Task: estimate the rev-vdW-DF2 result for an ordered monolayer of the thiol C18H38S (R-SH → RS* + ½ H2, R = octadecyl) on clean Cu(111) (grafting density 4.55 molecules/nm², 1 per simulation cell) (remark: this kind of calculation missed its lab check; without the metal adatoms that real thiolates bind; such changes were mostly too negative).
Answer: Φ_coated − Φ_uncoated -1.09 eV

Task: estimate the rev-vdW-DF2 result for an ordered monolayer of the phosphonic acid C6H6F9O3P (R-PO(OH)2 → RPO3H* + H*, R = 1H,1H,2H,2H-perfluorohexyl, H* on a surface anion) on clean Cu2O(111) surface (grafting density 3.23 molecules/nm², 1 per simulation cell) (remark: this kind of calculation missed its lab check; such changes were mostly too negative; a non-stoichiometric surface may be more stable; includes a rearrangement of the surface).
Answer: work function shift ΔΦ on coating (vacuum-level step, excluding band bending) 0.61 eV

Task: estimate the r2SCAN+rVV10 on rev-vdW-DF2 geometries result for an ordered monolayer of the thiol C4H10S (R-SH → RS* + ½ H2, R = butyl) on clean Ru(0001) (grafting density 4.54 molecules/nm², 2 per simulation cell) (remark: this kind of calculation missed its lab check; such changes were mostly too negative).
Answer: Φ_coated − Φ_uncoated -2.34 eV

Task: estimate the r2SCAN+rVV10 on rev-vdW-DF2 geometries result for an ordered monolayer of the thiol C12H26S (R-SH → RS* + H*, R = dodecyl, H* on a surface anion) on bare (101) surface of anatase TiO2 (grafting density 3.45 molecules/nm², 2 per simulation cell) (remark: this kind of calculation missed its lab check; such changes were mostly too negative; protons moved, so the layer isn't quite the equation's product).
Answer: work function shift ΔΦ on coating (vacuum-level step, excluding band bending) -1.65 eV

Task: estimate the optB88-vdW on rev-vdW-DF2 geometries result for an ordered monolayer of the carboxylic acid C5H10O2 (R-COOH → RCOO* + H*, R = butyl, H* on a surface anion) on (001) face of bare monoclinic WO3 (grafting density 1.84 molecules/nm², 1 per simulation cell) (remark: this kind of calculation missed its lab check; such changes were mostly too negative; protons moved, so the layer isn't quite the equation's product).
Answer: work function shift ΔΦ on coating (vacuum-level step, excluding band bending) -1.42 eV

Q: What does optB88-vdW on rev-vdW-DF2 geometries give for an ordered monolayer of the thiol C8H18S (R-SH → RS* + ½ H2, R = octyl) on clean Au(111) (grafting density 5.49 molecules/nm², 2 per simulation cell) (remark: this kind of calculation missed its lab check; without the metal adatoms that real thiolates bind; such changes were mostly too negative; noisy by about 0.05 eV; without the herringbone reconstruction)?
A: The Φ_coated − Φ_uncoated is -1.41 eV.

Task: estimate the BEEF-vdW on rev-vdW-DF2 geometries result for an ordered monolayer of the aminosilane C6H17NSi (O-H* + R-SiMe2(NMe2) → O-SiMe2R* + HNMe2, R = ethyl) on α-quartz SiO2(0001) with 9.7 geminal silanols per nm² (1.95 molecules per nm², 2 per cell) (remark: this kind of calculation missed its lab check; such changes were mostly too negative).
Answer: work function shift ΔΦ on coating (vacuum-level step, excluding band bending) -0.96 eV

Q: What does r2SCAN+rVV10 on rev-vdW-DF2 geometries give for an ordered monolayer of the alcohol C10H5F17O (R-OH → RO* + H*, R = 1H,1H,2H,2H-perfluorodecyl, H* on a surface anion) on bare α-Al2O3(0001) (2.56 molecules per nm², 1 per cell) (remark: this kind of calculation missed its lab check; such changes were mostly too negative)?
A: The work function shift ΔΦ on coating (vacuum-level step, excluding band bending) is -0.18 eV.